Calculated properties

r²SCAN run on Li3Ga in Fm-3m, -3.6% biaxial strain in the (110) plane finished: density = 2.509 g/cm³, mean distance to the nearest neighbour = 2.644 Å, shortest distance from Ga to its first shell of neighbours = 2.650 Å, longest distance from Ga to its first shell of neighbours = 2.732 Å, strain normal to the (110) plane = 1.269 %
LDA run on tetragonal TiSiO4 (titanium orthosilicate) in I-4m2 finished: bulk modulus = 122 GPa
r²SCAN run on tetragonal ordered Cd0.5Zn0.5O in I-42d finished: formation energy = -1.39 eV/atom
PBEsol run on Nb5Mo in P4/mmm finished: lowest optical phonon at the zone centre (negative if imaginary) = 57.08 cm⁻¹